Calculated properties

Task: estimate the r2SCAN result for nickel aluminum oxide (Ni3AlO6) (No. 164).
Answer: energy of formation -1.58 eV per atom